DFT results

1. CrO3 in P21/c: r²SCAN+rVV10 elastic constant (C11) 27.2 GPa, elastic constant (C12) 8.7 GPa, elastic constant (C13) 10.4 GPa, elastic constant (C22) 16.6 GPa, elastic constant (C23) 4.4 GPa, elastic constant (C33) 24.6 GPa